With DFT (r2SCAN), we obtain for substitutional Pt on the Ta site in Ta₄N₅ (space group I4/m, no. 87) a net Bader charge of platinum of 0.09 e, a μ(Pt) of 0 μ_B, a V_rel of 8.5 Å^3 and a minimum Pt-N distance of 1.93 Å.